Computed values

interstitial H atom close to the interface between SiO₂ and Si(001) (model no. 2), 0.4 Å deep in the Si from interface 2, bonds to 2 Si at charge +1 vs. 1 Si at charge -1 by HSE06 hybrid DFT (remark: one site in one model; a metastable level; its depth differs with its charge; this method missed its lab check) → ε(+1/0) − E_VBM, Si 0.93 eV, trap depth below the Si conduction band, +1/0 transition 0.19 eV, (+1/0) charge transition level above the VBM of amorphous SiO₂ 4.66 eV, E_C − E_t (+1/0, a-SiO₂) 2.81 eV